Compound  Space group  Theory  Remark  Result
Au5Ga2  C2/c  r2SCAN  with spin-orbit coupling  energy above competing phases 33 meV/atom
Bi2O2S (bismuth oxysulfide)  Pnnm, orthorhombic  HSE06  with spin-orbit coupling  energy above competing phases 70 meV/atom
ZnCu2GeTe3S  Cm, monoclinic  r2SCAN  with spin-orbit coupling  energy above competing phases 62 meV/atom
AuHg8Cu16Si7Te24S8  P1, triclinic  r²SCAN+rVV10  with spin-orbit coupling  energy above competing phases 66 meV/atom
AuScO2  P63/mmc  r²SCAN+rVV10  with spin-orbit coupling  energy above competing phases 43 meV/atom
GaBi8Y7Ca8Se32  Cm, monoclinic  HSEsol  with spin-orbit coupling  energy above competing phases 51 meV/atom
AgCuZnSnTe4  I-4  r²SCAN+rVV10  -  energy above competing phases 22 meV/atom
RuBi8Lu7O32  P1, triclinic  B3LYP  with spin-orbit coupling  energy above competing phases 101 meV/atom
HfZr3N4  Pm-3m  r2SCAN  with spin-orbit coupling  energy above competing phases 41 meV/atom
ZrReP  Pnma  r2SCAN  -  energy above competing phases 134 meV/atom; states at Fermi level 0.43 per eV per atom
HgCuAgGeS4  I-4, tetragonal  r2SCAN  -  energy above competing phases -1 meV/atom; cohesive energy 3.19 eV/atom
Pb8Zr7NbO24  Pm-3m  r²SCANh  with spin-orbit coupling  energy above competing phases 136 meV/atom
Zr2InTe4  P-3m1, trigonal  r²SCAN+rVV10  with spin-orbit coupling  energy above competing phases 43 meV/atom
Pt15FeSe16  Fmm2, orthorhombic  r2SCAN  with spin-orbit coupling  energy above competing phases 66 meV/atom
HgMg4  I4/m, tetragonal  r2SCAN  with spin-orbit coupling  energy above competing phases 65 meV/atom
MnFeSn4  I422  r2SCAN  with spin-orbit coupling  energy above competing phases 92 meV/atom
Ta2SrKO6  P4/mmm, tetragonal  PBEsol  -  energy above competing phases -3 meV/atom; states at Fermi level 0.18 per eV per atom
Mg2AuGa  Fm-3m  r2SCAN  with spin-orbit coupling  energy above competing phases 53 meV/atom
AlIn6Bi17O36  P1, triclinic  r²SCANh  with spin-orbit coupling  energy above competing phases 87 meV/atom
ScOsP  P-62m  r2SCAN  with spin-orbit coupling  energy above competing phases 53 meV/atom
Bi15Sc16HfS48  R3  r2SCAN  with spin-orbit coupling  energy above competing phases 61 meV/atom
PbBa3Te4  Pmmm, orthorhombic  r²SCAN+rVV10  with spin-orbit coupling  energy above competing phases 31 meV/atom
AlBiO3  Pcca, orthorhombic  HSE06  with spin-orbit coupling  energy above competing phases 56 meV/atom
SnTi2PbO6  Amm2, orthorhombic  r2SCAN  with spin-orbit coupling  energy above competing phases 60 meV/atom